First-principles data

1. cubic SrVO3 (space group Pm-3m), spins alternating (001) planes: DFT (PBEsol) (remark: doubtful) net magnetic moment μ 0.00 μB/atom
2. NiPt (space group R-3m), +1.2% uniaxial strain along [0001]: DFT (PBEsol) net magnetic moment μ 0.51 μB/atom; vs measured: unstrained NiPt (disordered, Fm-3m): saturation moment per atom = 0.25 μB (disordered, vibrating sample magnetometer)
3. cubic CsRbMnH6 (space group F-43m, No. 216), keeping the CsKMnH6 lattice: DFT (PBEsol) net magnetic moment μ 0.33 μB/atom
4. monoclinic MnSbSe2I (space group C2/m, No. 12), ferromagnetic order: r2SCAN meta-GGA net magnetic moment μ 1.00 μB/atom
5. RuFe2Ni (space group P4/mmm), +2% uniaxial strain along [001]: RPBE net magnetic moment μ 1.38 μB/atom
6. orthorhombic FeCoPdRh (space group Pmmm, No. 47), keeping the FeCoPdNi lattice: DFT (PBE) net magnetic moment μ 1.22 μB/atom
7. corundum V2O3 (space group R-3c), -3% biaxial strain in the (10-10) plane: DFT (PBEsol) net magnetic moment μ 0.42 μB/atom
8. orthorhombic CrVO4 (space group Cmcm), -1% uniaxial strain along [001]: HSE06 hybrid DFT net magnetic moment μ 0.50 μB/atom
9. tetragonal TiVO4 (space group I-4m2, No. 119): PBE+U net magnetic moment μ 0.17 μB/atom
10. SnHgTiTe4 (space group R3m): DFT-LDA net magnetic moment μ 0.05 μB/atom
11. cubic NiO (nickel oxide) (space group F-43m, No. 216), keeping the ZnO lattice: DFT (PBEsol) net magnetic moment μ 0.97 μB/atom
12. FeCoF4 (space group Cmmm): r2SCAN meta-GGA net magnetic moment μ 0.18 μB/atom
13. triclinic Li2NiW2O8 (space group P-1, No. 2), under biaxial strain of -1% in the (010) plane: mBJ net magnetic moment μ 0.15 μB/atom
14. orthorhombic Ni (nickel) (space group Cmcm, No. 63): DFT (PBEsol) net magnetic moment μ 0.63 μB/atom; vs measured: Ni (Fm-3m): saturation moment per atom = 0.605 μB
15. hexagonal Zr3Mn3Sn2 (space group P-6m2, No. 187), keeping the Ti3Mn3Sn2 lattice: DFT (PBEsol) net magnetic moment μ 0.82 μB/atom
16. trigonal CdMnS2 (space group P-3m1, No. 164): r2SCAN meta-GGA (remark: not the ground state) net magnetic moment μ 1.25 μB/atom
17. cubic TbNiSb (space group F-43m, No. 216): DFT (PBEsol) net magnetic moment μ 2.00 μB/atom
18. tetragonal BaMnSb2 (space group I-4m2, No. 119), under 8 GPa pressure: r2SCAN meta-GGA net magnetic moment μ 0.00 μB/atom
19. hexagonal GeV4O7 (space group P6_3, No. 173): r2SCAN meta-GGA net magnetic moment μ 0.78 μB/atom
20. monoclinic MnFe2CoPd2 (space group P2/m, No. 10), keeping the MnFe2CoNi2 lattice: DFT (PBE) net magnetic moment μ 1.84 μB/atom
21. Pb2ZrRuO6 (space group I4mm): WC net magnetic moment μ 0.19 μB/atom
22. tetragonal CoPd2Ni (space group P4/mmm, No. 123), under biaxial strain of -1.5% in the (110) plane: DFT-LDA net magnetic moment μ 0.82 μB/atom
23. ZrMoCoSi2 (space group I-4m2), +1% biaxial strain in the (001) plane: DFT (PBEsol) net magnetic moment μ 0.17 μB/atom
24. monoclinic Ba4FeNiO8 (space group Pc, No. 7): DFT (PBE) net magnetic moment μ 0.43 μB/atom
25. monoclinic V3Mn3Sn2 (space group Pm, No. 6), under 2.5 GPa pressure: DFT-LDA (remark: doubtful) net magnetic moment μ 0.50 μB/atom
26. cubic lanthanum ferrite (space group Pm-3m, No. 221): AM05 net magnetic moment μ 0.55 μB/atom; vs measured: LaFeO3 (orthorhombic perovskite, Pnma): saturation moment per atom = 0.0088 μB (single crystal, in a saturating field, weak ferromagnetic moment of canted antiferromagnet)
27. monoclinic VCuCl2F (space group C2/m, No. 12): WC+U net magnetic moment μ 0.00 μB/atom
28. bcc iron: DFT (PBEsol) net magnetic moment μ 2.16 μB/atom; vs measured: saturation moment per atom = 2.22 μB (ground state)
29. NiAs-type chromium(II) selenide: LAK (remark: not the ground state) net magnetic moment μ 2.00 μB/atom
30. tetragonal MnTl2V2O8 (space group P4bm, No. 100): r2SCAN meta-GGA net magnetic moment μ 0.23 μB/atom
31. tetragonal Na2Mn2AsBi (space group P4mm, No. 99): DFT (PBEsol) net magnetic moment μ 1.26 μB/atom
32. orthorhombic Mn2Fe2PtNi3 (space group Amm2, No. 38), uniaxial strain ε = +1% along [100]: WC net magnetic moment μ 1.79 μB/atom